Calculated properties

formula & symmetry & system & theory & remark & result \\
\hline
popovite (Cu5As2O10) & - & - & DFT-PBEsol & - & density of states within about 0.4 eV of the Fermi energy 0.335 states/eV per atom; spin polarization P close to the Fermi level -23.91 %; maximum local spin moment 0.543 Bohr magnetons \\
Y3Sc3SiSe3S2 & P1 & - & N12 & - & calculated Eg 0.00 eV \\
NbHf2TiO8 & P1, No. 1 & - & DFT-PBEsol & - & unit cell dimension a 5.562 Å; b lattice parameter 5.566 Å; lattice constant c 5.771 Å \\
AlNaSe2 (010) surface & C2/c, No. 15 & film thickness 13.2 Å & DFT-r2SCAN & - & calculated smallest direct gap 3.436 eV \\
InMgCa (100) surface & P4/nmm, No. 129 & film thickness 8.9 Å & BEEF-vdW & - & density of states within about 0.2 eV of the Fermi energy 0.643 states/eV per atom \\
NbHfN2 & Pbcm, No. 57 & - & MACE-MPA-0 (machine-learned potential) & - & Voigt–Reuss–Hill shear modulus 165.9 GPa; E_Hill 422.6 GPa; polycrystalline Poisson's ratio ν (Hill average) 0.274; aggregate compressional wave velocity VP 6.938 km s⁻¹; transverse wave speed cT in a polycrystalline solid 3.874 km s⁻¹; Debye temperature from elastic wave velocities 573.2 K \\
NiRh7Pd2 & C2 & - & DFT-PBEsol & - & ΔEf 0.07 eV/atom \\
PdAu & C2/m & - & DFT-r2SCAN & - & density of states within about 0.4 eV of the Fermi energy 0.856 states/eV per atom \\
PtIr2Fe & I-4m2, No. 119 & - & BLYP & - & total magnetic moment per atom 0.79 μ_B/atom \\
Pt4TiSe10 & P-3m1, No. 164 & neutral Pt self-interstitial, supercell of 45 atoms & HSE06+D3(BJ) & - & density of states within about 0.4 eV of the Fermi energy 0.117 states/eV per atom \\
Ti5Zn4Al & P4/mmm & (101) surface, 8.3 Å film & DFT-PBEsol & - & workfunction 3.85 eV \\
Y6CoBr10 & P-1 & - & optB88-vdW & - & total magnetic moment per atom 0.05 μ_B/atom \\
AlGa2BP4 & P3m1, No. 156 & neutral antisite P on the Al sublattice, supercell of 32 atoms & mBEEF & doubtful & cell spin magnetic moment 0.223 Bohr magnetons; maximum local spin moment 0.043 Bohr magnetons \\
LaCu4Ga & F-43m & Zn substituting for Cu, 1 in 16 & MACE-MPA-0 (machine-learned potential) & - & ΔE_sub 0.02 eV \\
ZrLaSi (100) surface & P4/nmm, No. 129 & film thickness 6.4 Å & DFT-r2SCAN & - & workfunction 3.39 eV \\
Al6Fe & Cmcm, No. 63 & - & PBEsol+DMFT & - & largest local d moment surviving at long times in the paramagnet 0.121 Bohr magnetons; largest instantaneous d-electron local moment 1.629 Bohr magnetons; ratio of the quasiparticle effective mass to the band mass 1.115 \\